Within PBEsol, AuNi2IO6 [R3] (on the lattice of AgNi2IO6) is found to have a mean nearest-neighbor separation of 1.974 Å and a mean Au-site bond distance (CN = 6) of 2.364 Å. Within r2SCAN, cadmium tin selenide (Cd$_4$SnSe$_5$) [I4/mmm] (uniaxially strained by +1.5% along [110], zero transverse strain) is found to have a mean nearest-neighbor separation of 2.830 Å, a smallest first-neighbour distance of cadmium of 2.812 Å and a largest Cd–ligand distance in the first coordination shell of 2.942 Å. Within r2SCAN, GaCaP₂O₈ [C2/m] (at the lattice parameters of BaGaP₂O₈) is found to have a mean nearest-neighbor separation of 1.647 Å and a mean Ca-site bond distance (CN = 10) of 2.842 Å. Within r2SCAN, the Cd-La-Ni compound Cd$_2$LaNi [Cmcm] (uniaxially strained by +1.5% along [010], zero transverse strain) is found to have a mean nearest-neighbor separation of 2.736 Å, a smallest first-neighbour distance of cadmium of 2.775 Å and a largest Cd–ligand distance in the first coordination shell of 3.408 Å.